Simulation summary

[PET-OMAD-S (machine-learned potential)] tetragonal InAl2P2Sb in I-4m2: mean atomic volume = 25 Å^3/atom